harmonic transition-state theory on rev-vdW-DF2 predicts that dissociation of adsorbed SiBrCH3 into adsorbed CH3 and SiBr on Si/Ti-terminated C54-TiSi2(131) (axis setting a < b < c) (remark: this method missed its lab check on barriers; the saddle has no imaginary mode on a rigid slab; the barrier may be too low, as DFT didn't follow the whole path) has a log10 of the forward rate constant in s⁻¹ at 200 °C of -0.4, a log10 of the forward rate constant in s⁻¹ at 300 °C of 1.9, a log10 of the forward rate constant in s⁻¹ at 400 °C of 3.5 and a log10 of the site-normalized backward rate constant in s⁻¹ at unit coverages, 300 °C of 6.6.
PBE0-D3(BJ)//ωB97X-D3(BJ) predicts that gas-phase loss of pyridine from Fe(CO)3(py) (py: pyridine) (remark: not checked against measurements) has a bond dissociation energy at 0 K of 1.38 eV.
harmonic transition-state theory on RPBE//rev-vdW-DF2 gives dissociation of adsorbed SiH2Cl2 into SiHCl2* and H* on Si-terminated NbSi2(10-12) bearing 7.8 CH3O per nm² (periodic surface cell of 1.53 square nanometres) (remark: the surface itself rearranges; the saddle has no imaginary mode on a rigid slab; the layer rearranges into a higher form than its reference, and a lower one may exist) a log10 of the site-normalized backward rate constant in s⁻¹ at unit coverages, 300 °C of 7.0.
HSE06 on r2SCAN geometries predicts that a Zn atom (bonded to 4 O at 1.88 to 1.98 Å) in amorphous In-Zn oxide (In:Zn = 2:1) (defect-free, quenched sample 8) (remark: such values missed their lab check; a learned potential made the glass; the sign means little, as η is near 1) has a ⁶⁷Zn quadrupole coupling C_Q (eQV_zz/h) of 16.0 MHz.